Calculated properties

We ran r²SCAN+rVV10 on Ba8RhAu2 (C2/m, No. 12) and found that its bulk modulus B is 12 GPa.